We ran PBEsol on In2FeF4 (I4/mmm, tetragonal) and found that its volume is 16.4 A^3/atom.